* platinum disulfide, two-dimensional structure, bilayer, 180° twist, S above subsurface S: HSE06 calculated band gap Eg 1.8 eV